Calculated properties

Pb2SiSe4 (P21/c, no. 14); r2SCAN+rVV10; computed bandgap 1.9 eV
ZrMoSi(001) surface (Pnma, no. 62); LDA; work function φ 4.3 eV
TiNi15Si24(10-10) surface (P3m1, no. 156), nonmagnetic calculation; r²SCAN; surface energy 1.4 J/m^2
NbIr3 (Pm-3m, no. 221); r²SCAN; theoretical density 18.75 g/cm3; E_compound − E_competing phases 9 meV per atom; cohesive energy 7.63 eV/atom; density of states at the Fermi level 0.31 per eV per atom; vs experimental value: density = 18.8 g/cm³ (L12)
pyrochlore Gd2Mo2O7; r²SCAN; average volume per atom 13 Å^3/atom
Ce2SeS (P4/mmm); r²SCAN; formation enthalpy -2.2 eV/atom
IrAsSe (P213, no. 198); r²SCAN; formation enthalpy -0.6 eV/atom
AgAsSe3F6(010) surface (C2/m, no. 12); r2SCAN+rVV10; valence band maximum below the vacuum level 7.3 eV
Ta3Si (P42/n), (100) surface; r2SCAN+rVV10; surface energy 3.2 J/m^2
TiNi3Si2 (C2/m, no. 12); r²SCAN; average volume per atom 12 Å^3/atom
MnSc7V8O32 (P1, no. 1); HSE06; computed bandgap 2.7 eV
MgMnTi2O6(2-1-13) surface (R3, no. 146); r2SCAN+U; E_ads(H2O) on a metal or metalloid ion -1.58 eV; E_ads(NH3) on a metal or metalloid ion -1.50 eV; ΔΔE_ads(H2O − NH3) at a metal/metalloid ion site -0.08 eV
olivine-type Ca2SnS4(100) surface; the study of adsorption in HSE06+D4 (starting from r2SCAN+rVV10's structures); ΔE_H* (HSE06+D4) 0.81 eV
NaV3O7 (Pnma, no. 62); HSE06; computed bandgap 2.4 eV
Na2CuO2(103) surface (Immm, no. 71); r²SCAN; valence band maximum below the vacuum level 3.5 eV
ScPtSi2 (Pnma, no. 62), nonmagnetic calculation; r²SCAN; formation enthalpy -0.9 eV/atom